Calculations on BeO (P42/mnm) (+3% biaxial strain in the (100) plane) with HSE06 yield an electron effective mass of 0.55 m_0.

With PBEsol, we obtain for Ti4Pb2O9F2 (C2/m, #12) (ε_biax = +2% in the (010) plane) an electron effective mass of 1.52 m_0.